## ilmenite ZnSnO3
PBEsol results
mean high-frequency relative permittivity: 4.819
directionally averaged long-wavelength refractive index: 2.195

## α-NaFeO2-type KBiS2 (11-20), 12.3 Å film
PBE results
CBM depth below vacuum: 2.6 eV

## wurtzite GaP (P63mc), (10-10) surface, 10.1 Å film
revPBE+D3 results
CBM depth below vacuum: 3.6 eV
measured: GaP (cubic, F-43m): electron affinity = 4 eV

## monoclinic C4 Hf1 Nb1 Ta2 (C2/m), neutral niobium-on-tantalum antisite defect, 32-atom cell, from the pure elements
PET-OMat-S (machine-learned potential) results
formation enthalpy: 0.3 eV

## rhombohedral C1 Ca2 Si3 (R32)
PBE results
D(E) averaged from about 0.4 eV below to about 0.4 eV above E_F: 0.297 states/eV per atom

## monoclinic ordered Zr0.5Ti0.5O2 (010) (P21/m), 3.8 Å film
PBEsol results
surface energy: 0.5 J/m²

## tetragonal YOF (100), 7.6 Å film
HSE06@PBE results
ionization energy: 6.6 eV

## Ti2InC MAX phase, indium-site magnesium, 1 in 8
r2SCAN results
a: 3.123 Å
unit-cell parameter c: 14.24 Å
mean dopant-site bond length (CN = 12): 3.089 Å
lattice volume change on a per-atom basis: 0.152 %

## monoclinic ordered Mg0.8Cd0.2Se (Cm), neutral missing selenium atom (site 1 of 5), 30-atom cell, from the pure elements
r2SCAN results
formation enthalpy: 3.9 eV

## Hf1 Se1 Te1, tellurium-site chlorine in a sheet, 8.33% Cl
PBE results
remark: doubtful
D(E) averaged from about 0.4 eV below to about 0.4 eV above E_F: 0.209 states/eV per atom

## antifluorite K2O (110), 4.5 Å film
PBE+D3(BJ) results
CBM depth below vacuum: 1.3 eV

## trigonal Mg1 Te3 Zn2 (11-20) (P3m1), 8.7 Å film
r2SCAN results
ionization energy: 5.7 eV

## Ga1 Ge1 Te1, neutral germanium-on-tellurium antisite defect in a sheet, 24-atom cell
MS2 results
remark: doubtful
ionization energy: 5.0 eV

## tetragonal ordered AlAs0.5Sb0.5 (100) (P-4m2), 6.4 Å film
revTPSS results
remark: doubtful
work function Φ: 5.0 eV

## Co4SiGe3 (R3), Bi substituting for Si, 1 in 4
PW91 results
calculated highest occupied to lowest unoccupied eigenvalue gap: 0.000 eV

## tetrataenite (NiFe), (110) facet, 3.5 Å film
WC results
D(E) averaged from about 0.2 eV below to about 0.2 eV above E_F: 0.981 states/eV per atom
spin polarization ratio near the Fermi energy: -64.04 %
maximum site-projected spin moment: 2.837 μB